Calculated properties

| Compound | Space group | System | Method | Minimum optical phonon frequency ω_min at the Γ point (imaginary modes negative) [cm^-1] |
|---|---|---|---|---|
| SiGe | Imm2 | - | Tersoff (force field) | 154.1 |
| trigonal Si3H | P-3m1, no. 164 | -2% (0001) biaxial strain | DFT (LDA) | 76.63 |